* tetragonal In1 Rh2 Zn1 (space group P4/mmm, no. 123): GGA-PBEsol (remark: without LO-TO splitting) ω_max(Γ) 212 cm-1
* Ga4P3Sb (space group R3m): r²SCAN (remark: without LO-TO splitting) ω_max(Γ) 375 cm-1
* tetragonal Mg1 N1 O1 Sc1 (space group P4/mmm, no. 123): PET-OMAD-S (machine-learned potential) (remark: without LO-TO splitting) ω_max(Γ) 547 cm-1
* kotulskite (palladium monotelluride) (space group P63/mmc, no. 194): HSE (remark: without LO-TO splitting) ω_max(Γ) 180 cm-1